{"compound": "Na₂SrCdSb₂", "space_group": "P4̄m2", "method": "hybrid DFT (HSE06)", "CBM effective mass [m₀]": 0.09}
{"compound": "LaOsAl4", "space_group": "Pmma", "system": "-1.2% biaxial strain in the (010) plane", "method": "DFT (r2SCAN)", "maximum first-shell Os–neighbour separation r_max [Å]": 2.673, "(010) out-of-plane strain [%]": 0.744}
{"compound": "Yb₃Ag₂HgGe₃", "space_group": "Amm2", "method": "MS-PBEl", "N(E) within ~0.4 eV of EF [states/eV per atom]": 0.482}
{"compound": "Sn₄Ge₂S₃Te₃", "space_group": "P2/m", "system": "at p = 1.5 GPa", "method": "PET-MAD-S 1.6 (machine-learned potential)", "cell volume per atom [Å3/atom]": 26.5}
{"compound": "SrMg₂Hg₆", "space_group": "Immm", "system": "+3.6% isotropic strain within the (001) plane", "method": "DFT (r2SCAN)", "N(E) within ~0.2 eV of EF [states/eV per atom]": 0.336, "half-trace of the in-plane stress tensor (compression negative) [GPa]": 1.511}
{"compound": "La₂Au₆In", "space_group": "Fm3̄m", "method": "DFT (LDA)", "remark": "doubtful: it includes the strain energy of another functional's geometry", "formation enthalpy [eV per atom]": -0.51}
{"compound": "NbFeNi", "space_group": "Pma2", "method": "DFT (PBEsol)", "net spin moment [μB per atom]": 0.26}
{"compound": "CaGeBr₆", "space_group": "Fm3̄m", "system": "in the unit cell of SrGeBr₆", "method": "GW (G0W0@r²SCAN)", "calculated Eg [eV]": 2.00}
{"compound": "MnPd7", "space_group": "R-3m", "method": "DFT (PBEsol)", "N(E) within ~0.4 eV of EF [states/eV per atom]": 1.262, "polycrystalline shear modulus in the Voigt-Reuss-Hill approximation [GPa]": 63.07, "modulus of elasticity (Hill average) [GPa]": 170.7, "single-crystal elastic constant C11 [GPa]": 293.7, "single-crystal elastic constant C12 [GPa]": 153.3, "single-crystal elastic constant C13 [GPa]": 134.6}
{"compound": "GaBNAs", "space_group": "Pmm2", "method": "DFT (PBEsol)", "N(E) within ~0.2 eV of EF [states/eV per atom]": 0.346, "avg. Fermi velocity vF [10⁵ m/s]": 5.927}
{"compound": "K2CoTe2", "space_group": "Ibam", "system": "spins ferromagnetic", "method": "BLYP", "net spin moment [μB per atom]": 0.58}
{"compound": "NiRhCu3", "space_group": "Imm2", "method": "DFT (PBEsol)", "cell volume per atom [Å3/atom]": 11.6}
{"compound": "Y₃Au₂Cu₃", "space_group": "P6̄2m", "method": "PET-OMat-S (machine-learned potential)", "formation enthalpy [eV per atom]": -0.48}
{"compound": "W₄N₃", "space_group": "Cmmm", "method": "r²SCAN-L", "cell volume per atom [Å3/atom]": 11.2}
{"compound": "Ir₂HgGa", "space_group": "Fm3̄m", "method": "DFT (PBEsol)", "mass density [g/cm^3]": 17.68, "average distance from each atom to its closest neighbor [Å]": 2.713, "lattice parameter along the a axis [Å]": 6.266, "⟨d⟩ from the Hg site to its 8 NNs [Å]": 2.713}
{"compound": "IrNi₅", "space_group": "P6̄2m", "system": "at p = 16 GPa", "method": "hybrid DFT (HSE06)", "calculated Eg [eV]": 0.00}